Calculated properties

- monoclinic HfO2 (P21/c), As on O's site, on the O site with 3 Hf neighbours at a mean 2.08 Å, net spin 0 μB at charge +3 and 1 μB at charge +2, in a metastable form at charge +3: hybrid DFT (HSE06) (remark: it has rearranged away from the named sites; one charge is never the lowest (negative U)) mass-weighted lattice relaxation ΔQ between the +3 and +2 charge states 5.75 amu^½ Å, largest shift in atomic position between the relaxed +3 and +2 charge states 0.49 Å